First-principles data

formula  symmetry  method  remark  result
NiSr₄Sb₃O₁₂  Im3̄m  r2SCAN+U  -  unscreened plasma energy of free electrons 2.42 eV; lowest plasmon 1.14 eV; interband onset 0.44 eV; width of clear window above plasmon 0.42 eV; sunlight absorbed by an opaque piece 81 %; daylight through a 10 nm film 91 %
Zn2WMoN4  P-6m2  HSE06  -  calculated least direct gap 2.31 eV; calculated band gap with spin-orbit coupling 0.89 eV; calculated least direct gap with spin-orbit coupling 2.28 eV
CrRu6Al5  Cmmm  r2SCAN  -  formation energy -0.60 eV/atom
TaRuRhPt  Pmmm  r2SCAN  metallic, and in good metals electrons carry most of the heat  bulk over shear modulus 1.69; longitudinal sound speed 5.71 km/s; transverse sound speed 3.28 km/s; mean sound speed 3.65 km/s; Debye temperature 443 K; minimum lattice thermal conductivity 1.1 W/(m K)
Ti4Cr2Al3C3  C2/c  r2SCAN  -  electrons per atom (filled shells, Ti 3d) 2.9; band centre from the Fermi level (filled shells, Ti 3d) -2.51 eV; electrons per atom (filled shells, Cr 3d) 5.1; band centre from the Fermi level (filled shells, Cr 3d) -2.43 eV; electrons per atom (filled shells, Al 3p) 2.3; band centre from the Fermi level (filled shells, Al 3p) -3.07 eV
YbNi4Au  F-43m  r2SCAN  -  plasma frequency 3.02 eV; rms Fermi velocity 1.60 ×10⁵ m/s; resistivity times mean free path 13.3 ×10⁻¹⁶ Ω m²; spin polarisation of current 26 %
InPd₂SrGe  P4/nmm  r2SCAN  metallic, and in good metals electrons carry most of the heat  bulk over shear modulus 3.38; longitudinal sound speed 3.95 km/s; transverse sound speed 1.82 km/s; mean sound speed 2.05 km/s; Debye temperature 220 K; minimum lattice thermal conductivity 0.55 W/(m K)
β-CeKF₄  -  r2SCAN+U  -  electron mass (along b) 29 m_e